DFT results

According to optB88-vdW, W2B (ditungsten boride) in I4/mcm has a density of states N(E) averaged over approximately EF ± 0.2 eV of 0.589 states/eV per atom.
According to DFT (LDA), KHgCl3 in Pm-3m has a density of states N(E) averaged over approximately EF ± 0.2 eV of 0.147 states/eV per atom.
At the DFT-r2SCAN level, Au3Cu2 in P-3m1 shows an enthalpy of formation of 0.02 eV/atom.
At the DFT-PBEsol level, Li2HgSiSe4 in Pmn21 shows a calculated direct band gap of 1.452 eV.
At the PET-OMAD-S (machine-learned potential) level, Sc2PdSi2 in C2/m shows a bulk modulus B of 114 GPa.
According to MACE-MPA-0 (machine-learned potential), CsCl-type TiRu has a Voigt–Reuss–Hill shear modulus of 101.9 GPa, an E_VRH of 266.7 GPa, a C11 of 418.4 GPa, a C12 of 138.4 GPa, a C44 of 82.26 GPa and a Hill-averaged Poisson ratio of 0.308.
At the DFT-PBEsol level, CaNiSi2 in P63/mmc (+2% uniaxial strain along [0001]) shows a density of states N(E) averaged over approximately EF ± 0.2 eV of 0.320 states/eV per atom, a strain energy of 2.010 meV/atom and a σ_uniaxial (tensile > 0) of 1.885 GPa.
At the DFT-PBEsol level, Ba2AgIn7 in P-4m2 shows a calculated band gap of 0.00 eV.